Computed values

In3SbSe3 (Pm) by r2SCAN+rVV10 -> cell volume per atom 31.9 Å³ per atom
TaNiGa (Pnma) by DFT-r2SCAN -> compression modulus 205 GPa
Cu3AgI4 (I-42m), H_i center by the study of a defect (r2SCAN, against HSE06's band edges) -> ΔEf of the defect at midgap under optimal growth conditions for its formation 1.37 eV
AlGaNi2 (P4/mmm), (102) surface by RPBE -> RPBE-calculated adsorption energy E_ads for CH3 1.07 eV